Computed values

Within r2SCAN on HSE06 geometries, C on Si's site next to O on C's site in 4H-SiC in P63mc (4H polytype, charge +1, spin 1/2, on the hexagonal site of C and the quasi-cubic site of Si, about Cs symmetry, nucleus: C with 1 C at 1.56 Å and 3 Si at 1.91 to 1.95 Å, 1.56 Å from the atom with the most spin, mean of 3 alike) (remark: in a test radical the isotropic part was over 25% off the all-electron value) is found to have an isotropic ¹³C hyperfine coupling a of -18.9 MHz and an axial ¹³C hyperfine coupling b (A∥ = a + 2b) of 1.88 MHz.

Sulfur on a lattice site neighboring germanium on a lattice site in cubic diamond (carbon) (charge -1, spin 1/2, about Cs symmetry, nucleus: C with 4 C at 1.50 to 1.58 Å, 1.5 Å from the atom with the most spin) was studied in hybrid DFT (HSE06), where its isotropic ¹³C hyperfine coupling a equals 50.3 MHz, its axial ¹³C hyperfine coupling b (A∥ = a + 2b) equals 1.12 MHz, its net spin on the atom (in its Voronoi cell) equals 0.008 electrons, its net s spin on the atom (in its PAW sphere) equals 0.006 electrons and its net p spin on the atom (in its PAW sphere) equals -0.006 electrons.